First-principles data

Sc–N bond scission in Sc(OH)F(H₂O)-NHSc(OH)₂(H₂O), a molecular model of ScN, via acidic hydrolysis with H₃O⁺ in water (microsolvated by 3 additional H2O, c(etchant) = 1 mol/L, bond hydrolysis) was studied in r²SCAN-D4/SMD//B3LYP-D4 (remark: this method missed its lab check; includes the metal's uptake of water; the metal may hold too few waters; forms with a further bridge, which can be much lower, were left out), where its ΔG of the reactant complex vs. separated reactants (25 °C) equals -120.1 kJ mol⁻¹, its TS ΔG relative to infinitely separated reactants, Sc-N cleavage and H transfer, 25 °C equals -70.3 kJ mol⁻¹ and its G_rel of the product complex (25 °C, reference: infinitely separated reactants) equals -179.7 kJ mol⁻¹.
C on O's site next to Nb on Hf's site in monoclinic HfO2 in P21/c (charge -2, spin 1/2, on the O site with 4 Hf at a mean 2.20 Å, about C1 symmetry, nucleus: Hf with 6 O at 2.06 to 2.27 Å and 1 C at 2.20 Å, 3.43 Å from the atom with the most spin) was studied in HSE06 (remark: hardly checked against measurements for such a metal; the isotropic part lacks core polarization), where its principal component of A(¹⁷⁷Hf) with the smallest absolute value equals 13.8 MHz, its hafnium-177 hyperfine interaction tensor eigenvalue with the middle absolute value equals 15.4 MHz and its ¹⁷⁷Hf principal hyperfine coupling constant (largest in magnitude) equals 15.6 MHz.
An Al atom (bonded to 3 C, and to O of the surface) of intact adsorbed AlEt3 on dehydrated amorphous SiO₂ surface exposing strained silicon atoms and bearing 1.4 free OH groups per square nanometer (coverage = 0.69/nm2) was studied in r²SCAN ΔSCF on r²SCAN+rVV10 geometries (remark: not checked against measurements; one small patch, and a learned potential made the glass; the surface is metastable, as it has a lower form; at best metastable, as a reacted form is lower), where its Al 2p3/2 core-electron binding energy shift (ΔCEBE) from Al attached to 3 C in gaseous Al(C2H5)3 equals -1.26 eV, its initial-state part of the Al 2p3/2 shift (relative to Al bonded to 3 C in gaseous AlEt3) equals -0.51 eV and its final-state (screening) part of the Al 2p3/2 shift (relative to Al bonded to 3 C in gaseous AlEt3) equals -0.75 eV.
Within DD-r²SCAN, a Ti vacancy in rutile titanium dioxide in #136 (overall spin moment 0 μB when the defect charge is -2, 1 μB when it is -3, metastable arrangement when it is -3) (remark: one charge is never the lowest (negative U); depends on the cell's size; the host also self-traps holes; such values missed their lab check) is found to have a photoluminescence linewidth at 0 K for recombination of a valence-band hole with the defect in charge state -3 of 0.57 eV.
Substitutional Zn on the Sn site in rutile tin dioxide (charge +2, spin 2, about C2v symmetry, nucleus: Sn with 6 O at 2.01 to 2.16 Å, 2.16 Å from the atom with the most spin, mean of 2 alike) was studied in HSE06 (remark: a lower, rearranged state exists; the isotropic part lacks core polarization), where its Fermi contact term of the ¹¹⁹Sn hyperfine interaction equals 37.3 MHz and its anisotropic ¹¹⁹Sn hyperfine coupling constant b (A∥ = a + 2b) equals 1.30 MHz.
Ta replacing Co at the coincident-site interface formed by Si-terminated CoSi₂(111) and N-terminated WC-type TaN(0001) (areal solute density 1/0.86 nm⁻², commensurate 7:12 surface cells, θ = 10.9°, ε(TaN) = -2.2%, -2.2%) was studied in RPBE (remark: the same calculation in r2SCAN missed its lab check; an idealized interface, with no sites tried inside the TaN; may depend strongly on the coverage; a lower structure may exist; the clean interface may be only metastable; the conductor would break within itself first; the fracture surfaces are metastable), where its Δ(2γ_int) per solute atom in the Rice-Wang model, solute on the TaN fracture surface (negative = embrittling) equals 0.04 eV.
the surface reaction N₂H₄(ads) → NH₂NH(ads) + H(ads) on Cp-covered Ru(101̄5) (1.8 Cp nm⁻²) (cell cross-section 1.69 nm^2) was studied in rev-vdW-DF2 (remark: this method missed its lab check on clean surfaces' barriers; the clean surface's cell may differ in width), where its transition-state energy relative to that on the clean surface, both referenced to the gas phase equals 0.27 eV.
Ti_Si at the perfect screw dislocation in silicon in #227 (Burgers vector 1/2⟨110⟩, line along ⟨110⟩, core structure: glide set, reconstructed with a double period, one defect per 15.4 Å of line) was studied in r²SCAN (remark: this method missed its lab check), where its dislocation binding energy for a Fermi level 0.21 eV above the valence band maximum, positive if attractive equals 1.32 eV and its dislocation binding energy for a Fermi level 0.57 eV above the valence band maximum, positive if attractive equals 1.33 eV.
A pair made of a substitutional S dopant and a substitutional C dopant in diamond-cubic germanium (at the measured lattice, charge +1, spin 1/2, about C3v symmetry, nucleus: Ge with 4 Ge at 2.45 Å, 5.76 Å from the atom with the most spin, mean of 3 alike) was studied in HSE06 (remark: the isotropic part lacks core polarization), where its a_iso(⁷³Ge) equals -3.59 MHz and its b(⁷³Ge) (hyperfine tensor with A∥ = a + 2b) equals -0.90 MHz.
A Ga atom (bonded to 4 O; to 5 O without the defect; 2.46 Å from the defect) at an O vacancy holding one H (charge +1; as H on metal; the missing O was bonded to 1 In and 2 Ga; nearest metals Ga at 1.9 Å, Ga at 2.5 Å, In at 2.6 Å, In at 2.9 Å and Ga at 3.6 Å) in amorphous In-Ga oxide (In:Ga = 2:1) was studied in r²SCAN (remark: such values missed their lab check; a learned potential made the glass), where its ⁷¹Ga QCC (C_Q) equals 13.6 MHz and its ηQ equals 0.66.
Within LC-ωPBE-D3(BJ)/SMD//B3LYP-D4, the edge-site SiH₂-Si bond of a Si10 cluster model of H-terminated Si(100), oxidized in water by a H₂O₂ + HF mixture (concerted oxidation pathway, 3 extra explicit waters, 1 mol L⁻¹ pre-associated etchant) (remark: this method missed its lab check) is found to have a ΔG of the reactant complex vs. separated reactants (25 °C) of 25.5 kJ mol⁻¹, a GTS − G_reactants (separated reactants) for making 2 Si-O bonds, breaking Si-Si and O-O and transferring 4 H, at 25 °C of 142.2 kJ mol⁻¹ and a G_rel of the product complex (25 °C, reference: infinitely separated reactants) of -436.4 kJ mol⁻¹.
silver (100) surface, bare before adsorption, with 18.1 × 10¹⁴ O atoms/cm² adsorbed (1.33 nm^2 surface supercell) was studied in r²SCAN+rVV10 (remark: a rebuilt layer, which a real surface needn't reach; the slab may be too thin), where its broken back-bond count per simulation cell equals 68.
Br on Sb's site in Al4Sb3As in P-43m (an ordered alloy) was studied in HSE06, where its max. stable charge state q equals 2 e and its lowest charge state that is stable equals 0.00 e.
the breaking of the Ge-O bond in a cluster model of GeO₂, Ge(OH)₃-OGe(OH)₃, on reaction with H₃PO₄ in the aqueous phase (2 additional explicit water molecules, 1 M etchant, associative mechanism) was studied in ωB97M-V/SMD//B3LYP-D4 (remark: this method missed its lab check), where its electronic energy of the pre-reaction complex with respect to the separated reactants equals -70.0 kJ mol⁻¹, its electronic energy of TS1 (Ge–O bond formation) relative to the isolated reactants equals -44.8 kJ mol⁻¹, its relative electronic energy of the first intermediate (adduct, separated reactants = 0) equals -60.1 kJ mol⁻¹, its electronic energy ΔE of the second TS (transfer of H) measured from the separated reactants equals -32.1 kJ mol⁻¹, its electronic energy of the second intermediate (adduct) relative to the isolated reactants equals -49.7 kJ mol⁻¹ and its TS3 electronic energy (Ge-O bond breaks, vs. free reactants) equals -42.2 kJ mol⁻¹.
an O dangling bond (backed by two Hf) with added H near the interface of amorphous HfO2 on monolayer WS2 (1.5 Å into the amorphous HfO2 from interface 2) was studied in HISS (remark: one site in one model; a lower structure may be missing; not checked against measurements), where its hydrogen binding energy (positive when bound, relative to the free atom) for a charge-conserving reaction at q = 0 equals 5.12 eV, its Eb relative to an isolated H atom (positive if bound), EF at the valence-band maximum of monolayer WS₂ equals 4.95 eV, its binding energy of H relative to the free atom (positive = bound), Fermi energy at the gap centre of monolayer WS₂ equals 4.23 eV and its H binding energy vs. the free atom, positive when bound, EF at the 1L-WS₂ CBM equals 3.16 eV.
A pair made of substitutional Zr on the Al site and substitutional Hf on the Al site in wurtzite aluminum nitride in #186 (charge +1, spin 1/2, about C1 symmetry, nucleus: Al with 4 N at 1.86 to 1.90 Å, 5.4 Å from the atom with the most spin) was studied in r²SCAN on HSE06 geometries (remark: the isotropic part lacks core polarization), where its ²⁷Al isotropic hyperfine coupling constant equals 16.3 MHz and its axial part b of the aluminum-27 hyperfine interaction (A∥ = A_iso + 2b) equals 0.86 MHz.